- h-boron nitride, B-vacancy pair (B_N–V_N), at the measured lattice, charge 0, spin 1/2, about Cs symmetry, nucleus: B with 2 N at 1.39 to 1.40 Å, 2.71 Å from the atom with the most spin: HSE06 (remark: in a test radical the isotropic part was over 25% off the all-electron value) principal ¹¹B hyperfine value (smallest in size) -6.01 MHz, principal ¹¹B hyperfine value (middle in size) -7.67 MHz, principal ¹¹B hyperfine value (largest in size) -8.03 MHz, core-polarization part of the isotropic ¹¹B hyperfine coupling 1.02 MHz